Computed values

crystal, functional, remark, result
P63/m Si3N4(0001) on Fm-3m Mg2Ge(111), r2SCAN+rVV10, -, work of separation (WoS) 2.56 J m⁻²; shortest film–substrate distance 2.16 angstrom; interface dipole Δ 1.69 eV
trigonal SnS₂(0001)/rhombohedral GeSb₂Te₄(0001) interface, r2SCAN+rVV10, -, work of separation (WoS) 0.235 J m⁻²; shortest film–substrate distance 3.58 angstrom; interface dipole Δ 0.546 eV
cubic AgCl(100)/tetragonal SrZnF₄(001) interface, r2SCAN+rVV10, -, work of separation (WoS) 0.647 J m⁻²; shortest film–substrate distance 2.41 angstrom; interface dipole Δ -0.0802 eV
cubic ZnS(100)/tetragonal AgTcO₄(001) interface, r2SCAN+rVV10, -, work of separation (WoS) 0.990 J m⁻²; shortest film–substrate distance 2.10 angstrom; interface dipole Δ 1.53 eV
hexagonal MoP(0001)/rhombohedral GeTe(112̄0) interface, r2SCAN+rVV10, this method failed a lab check: work of separation, work of separation (WoS) 3.20 J m⁻²
monoclinic ZnWO₄(111)/monoclinic InTaO₄(111̄) interface, r2SCAN+rVV10, -, work of separation (WoS) 1.11 J m⁻²; shortest film–substrate distance 2.07 angstrom; interface dipole Δ 0.347 eV
cubic CdO(100)/orthorhombic AlInN₂(010) [wurtzite (10-10)] interface, r2SCAN+rVV10, -, work of separation (WoS) 1.40 J m⁻²; shortest film–substrate distance 2.23 angstrom; interface dipole Δ -1.09 eV
orthorhombic SrZnO₂(001)/hexagonal MoSe₂(0001) interface, r2SCAN+rVV10, -, work of separation (WoS) 0.551 J m⁻²; shortest film–substrate distance 2.99 angstrom; interface dipole Δ -0.260 eV
"Fm-3m Ag(110) on Pmn21 WTe2(001), fit 2", r2SCAN+rVV10, -, work of separation (WoS) 0.880 J m⁻²; shortest film–substrate distance 2.73 angstrom; contact potential difference Φ(film) − Φ(substrate) -0.426 eV
cubic CaF₂(111)/rhombohedral NaLuS₂(0001) interface, r2SCAN+rVV10, -, work of separation (WoS) 0.472 J m⁻²; shortest film–substrate distance 2.41 angstrom; interface dipole Δ 1.15 eV
"cubic LiBr(110)/cubic AlP(110) interface, coincidence cell 2", r2SCAN+rVV10, -, work of separation (WoS) 0.902 J m⁻²; shortest film–substrate distance 2.53 angstrom; interface dipole Δ -1.16 eV
Im-3m W(100) on Fm-3m Al(100), r2SCAN+rVV10, -, work of separation (WoS) 4.85 J m⁻²; shortest film–substrate distance 2.64 angstrom; contact potential difference Φ(film) − Φ(substrate) 0.107 eV